Computed values

Na-Cd-Tl compound Na4CdTl3 (P-4m2), -1% isotropic strain within the (100) plane; PBEsol; density of states N(E) averaged over approximately EF ± 0.2 eV: 0.271 states/eV per atom
Li-Ag-Sn compound Li2AgSn (F-43m); PBEsol+D3(BJ); density of states N(E) averaged over approximately EF ± 0.2 eV: 0.245 states/eV per atom; mean carrier speed at the Fermi energy: 10.62 10⁵ m/s
lead titanium ruthenium oxide Pb2TiRuO6 (P4/mmm); PBE; density of states N(E) averaged over approximately EF ± 0.2 eV: 0.365 states/eV per atom
NbRh3 (Pm-3m), at 7.5 GPa; RPBE; density of states N(E) averaged over approximately EF ± 0.2 eV: 0.592 states/eV per atom; mean carrier speed at the Fermi energy: 5.101 10⁵ m/s
1T-PtSe2 (P-3m1); LDA; density of states N(E) averaged over approximately EF ± 0.2 eV: 0.259 states/eV per atom
Sr-Mg-Pb compound SrMg2Pb (P4/mmm); r²SCAN; density of states N(E) averaged over approximately EF ± 0.2 eV: 0.487 states/eV per atom; mean carrier speed at the Fermi energy: 6.818 10⁵ m/s
ZrNb3Al2C2 (P3m1); PBEsol; density of states N(E) averaged over approximately EF ± 0.2 eV: 0.390 states/eV per atom
bcc Fe, +3% equibiaxial strain in (001), other strain components zero; r²SCAN; density of states N(E) averaged over approximately EF ± 0.2 eV: 0.782 states/eV per atom; mean carrier speed at the Fermi energy: 4.326 10⁵ m/s; spin polarization around the Fermi energy: -68.06 %; maximum site-projected spin moment: 2.723 Bohr magnetons; vs experimental value: unstrained Fe (bcc, Im-3m): ordered moment 2.2 μB (for Fe, 0 K, neutron diffraction)